Calculated properties

## (110) face of silicon in which every outermost atom carries one hydrogen atom, reaction Si-H* + SiH3Cl → Si-Cl* + SiH4, supercell area of 1.25 nm²
ωB97M-V//r2SCAN+rVV10 results
remark: r2SCAN+rVV10 missed its lab check on barriers
activation barrier from the adsorbed state: 2.04 eV
apparent barrier (transition state vs. separated reactants): 1.77 eV

## TiN(100) (clean surface), reaction [C2H5O]* + Mo(PhEt)2 → [C2H5O]Mo(PhEt)* + PhEt (Mo(PhEt)2 = bis(ethylbenzene)molybdenum) at a full inhibitor layer of ethanol (bound by EtOH → C2H5O* + ½ H2; 6.7 per nm²), less one molecule per cell,, supercell area of 1.78 nm²
optB88-vdW//r2SCAN+rVV10 results
remark: not checked against measurements
reaction energy before product desorption, relative to the separated reactants: 0.87 eV